a-InGaZnO4 at a low density of 4.75 g/cm³, O atom (bonded to 1 In and 2 Ga; 3.31 Å from the defect) at an O vacancy (charge 0; the missing O was bonded to 2 In and 1 Ga; nearest metals In at 1.5 Å, Ga at 1.9 Å, Zn at 3.0 Å, In at 3.1 Å and Ga at 3.4 Å) by HSE06 on r2SCAN geometries (remark: such values missed their lab check; a learned potential made the glass; includes a lasting rearrangement of the glass) → quadrupole coupling C_Q of ¹⁷O 5.41 MHz